DFT results

zinc blende CdSe [F-43m] was studied in r2SCAN+D3(BJ), where its bulk modulus equals 55 GPa. Measurements on CdSe (P63mc) find a bulk modulus of 55 GPa.

Vac_Cu^0 in CaCuO2 [P4/mmm] (32 atoms per supercell) was studied in DFT-PBEsol, where its density of states within about 0.4 eV of the Fermi level equals 0.213 states/eV per atom.

The (11-20) surface of wurtzite BeO [P63mc] (10.8 Å film) was studied in r2SCAN+D4, where its electron affinity equals 0.86 eV. In the lab, BeO (P63mc) shows an electron affinity of 1.5 eV.

the (100) LiMnAs surface [P4/nmm] (9.6 Å thick layer) was studied in DFT-PBEsol (remark: not the ground state), where its work function equals 3.37 eV.

ordered In0.2Ga0.4Al0.4P [Cm] was studied in GFN1-xTB (tight binding), where its shear modulus (Hill average) equals 36.49 GPa, its Young's modulus (Hill average) equals 93.46 GPa, its highest zone-centre vibration of the computed cell equals 400.3 cm⁻¹, its Poisson's ratio (Hill average) equals 0.281, its Vickers hardness (empirical estimate) equals 5.510 GPa and its longitudinal speed of sound in a polycrystal equals 5.923 km/s.

N_i^0 in ScInGaN3 [P3m1] (24-atom supercell, referenced to the pure elements) was studied in DFT-PBE (remark: doubtful: it includes the strain energy of another functional's geometry), where its defect formation energy equals 3.82 eV.

Within PBE0@PBE, the (010) surface of SnSiO4 [Cmmm] (6.4 Å film) is found to have an electron affinity of 5.20 eV.

The (100) surface plane of VO2(R) (6.8 Å thick layer) was studied in CHGNet 0.3.0 (machine-learned potential), where its surface energy equals 0.51 J/m².

Within DFT-r2SCAN, ZrTaW2Si8 [C222] is found to have a volume of 14.5 Å³ per atom.

AlBP2 [P-4m2] was studied in PBE+rVV10L, where its volume equals 15.9 Å³ per atom.

MgMn6Ge6 [P6/mmm] was studied in r2SCAN+rVV10 (remark: doubtful: it includes the strain energy of another functional's geometry), where its energy of formation equals -0.17 eV per atom.

Within DFT-PBEsol, As substituting for Se (next to 3 Bi and 3 Sb) in a sheet of GeBiSbSe4 (1 in 16) (remark: doubtful: the moment doesn't fit the electron count, so bands are partly filled on this k-mesh) is found to have a net spin moment of the cell of 0.551 μB and a largest spin moment on one atom of 0.040 μB.

Vac_Mg^0 in MgTe [P6_422] (24-atom simulation cell, Mg-rich chemical potentials) was studied in DFT-PBE (remark: doubtful), where its defect formation energy equals 3.23 eV.

Si_Zr^0 (site 3 of 3) in ZrSiC2 [P3m1] (36-atom supercell, referenced to the pure elements) was studied in DFT-PBE (remark: doubtful: it includes the strain energy of another functional's geometry), where its defect formation energy equals -0.07 eV.

ordered Mg0.125Cd0.125Zn0.75O [Cm] was studied in SevenNet-0 (machine-learned potential), where its volume equals 12.9 Å³ per atom.

Zr_Nb (next to 2 As and 4 P) in ordered Ta0.5Nb0.5As0.5P0.5 [Cm] (-0.75% biaxial strain in the (010) plane (indexed on the ordered cell), 25% Zr doping) was studied in revPBE (remark: doubtful), where its density of states within about 0.4 eV of the Fermi level equals 0.329 states/eV per atom.